Calculated properties

Formula; Symmetry; Case; Method; Result
Ge4Se3S; P-1; C on S's site, an ordered alloy; r²SCAN+rVV10; "nearest-neighbour C–Ge distance, charge state 0 1.83 Å; magnitude of the C displacement from its lattice site for defect charge 0 0.44 Å; nearest-neighbour C–Ge distance, charge state -2 2.02 Å; magnitude of the C displacement from its lattice site for defect charge -2 0.28 Å"
α-GeTe; R3m; interstitial C; r²SCAN+rVV10; nearest-neighbour C–Ge distance, charge state -2 2.03 Å